DFT results

Task: estimate the DD-PBE0 result for O interstitial in amorphous In-Zn-O (In:Zn = 1:1) (mean value over the sites) (remark: a learned potential made the glass; not checked against measurements; it may sooner change its charge at most sites; a lower hop is often missed; the sites that gave a value needn't be typical).
Answer: lowest single-hop barrier (charge -2, the spare oxide ion moves on) 0.75 eV

Q: What does PBEsol (partly with r²SCAN force constants) + T-matrix and Boltzmann transport give for C_Be in wurtzite BeO (P6_3mc, No. 186) (q = -2, C relaxed off-site to a vacancy–interstitial-like geometry, no electron–phonon scattering, defect density 1e20 cm⁻³) (remark: the same calculation in r2SCAN missed its lab check on dopants that give free carriers; the defect's scattering is probably a little low)?
A: The lattice thermal conductivity at 300 K (perpendicular to c) is 125 W/(m K) and the lattice thermal conductivity at 300 K (along c) is 131 W/(m K).

Task: estimate the r²SCAN+rVV10 on r²SCAN geometries result for one impact of a neutral 35 eV Ar atom on initially clean buckled-dimer Si(100)-p(2×2) with 10.2 Cl atoms added per nm² (polar angle 0°, aim offset 0.1 Å from the middle of the largest open gap between the top atoms, incoming line 0.29 Å from Cl (1.1 Å below top) and 0.60 Å from Si (3.0 Å below top), 0 K substrate, at the moment the projectile feels the largest force) (remark: not checked against measurements; one trajectory, not a mean).
Answer: potential energy (relative to the slab at rest and the projectile far away) 18.01 eV

Task: estimate the HSE06-D3(BJ)//r²SCAN+rVV10 with a ωB97M-V cluster correction result for the etch step (*Ge)2(*GeBr)GeBr + HF(g) → (*Ge)2GeBrF + *GeHBr (HF breaking the Ge-Ge dimer bond) on Br-Ge(100) surface (2×1, 1 Br on each dimer atom) (1.28 nm² surface cell) (remark: not checked against measurements).
Answer: adsorption energy before reaction (negative if bound) -0.21 eV and reaction energy (from the separated reactants to the product) 0.48 eV